## amorphous InGaZnO4 of low density (5.24 g/cm³), O atom (bonded to 3 In and 1 Zn; 3.76 Å from the defect) at an O vacancy holding one H (charge -1; as H on metal; the missing O was bonded to 1 In, 1 Ga and 1 Zn; nearest metals Ga at 1.8 Å, Zn at 2.1 Å, In at 2.3 Å, Zn at 2.9 Å and Zn at 3.2 Å)
r2SCAN results
remark: such values missed their lab check; a learned potential made the glass; it may ionize in a larger cell; metals trap two of the electrons, and in HSE06 such forms are almost never as stable as charge +1
C_Q (e²qQ/h) of ¹⁷O: 3.84 MHz
EFG asymmetry parameter η: 0.32